DFT results

formula & symmetry & theory & result \\
\hline
trigonal Hf₂NCl₂ & P3̄m1 & r2SCAN+rVV10 & calculated density 8.49 g/cm3; decomposition energy ΔEd (compound minus competing phases) 68 meV atom⁻¹; atomisation energy per atom 6.04 eV per atom; N(EF) 0.20 per eV per atom \\
monoclinic ZnGe₂P₂Se₂ & Pm & optB86b-vdW & calculated density 4.53 g/cm3; decomposition energy ΔEd (compound minus competing phases) 133 meV atom⁻¹ \\